| Crystal | Symmetry | Case | Theory | Volume [Å³/atom] |
|---|---|---|---|---|
| monoclinic Zr5Mo | C2/m, monoclinic | ε_biax = +1.2% in the (001) plane | GGA-PBEsol | 21.1 |
| tetragonal SrAl2Se4 | P4/nbm, tetragonal | - | GGA-PBEsol | 25.9 |
| HfZrO4 | I-4m2 | -0.75% biaxial strain in the (001) plane | r²SCAN | 14.0 |
| VOCl2Br | C2/m | - | PET-OMAD-S+D3(BJ) (machine-learned potential) | 19.8 |